Calculations on AgCuZr<sub>2</sub> (P4mm) with DFT-r2SCAN yield an E<sub>form</sub> of -0.1 eV per atom.

With r2SCAN+rVV10, we obtain for HfLa<sub>3</sub>K<sub>3</sub>Se<sub>8</sub> (R-3m) an E<sub>form</sub> of -2.0 eV per atom.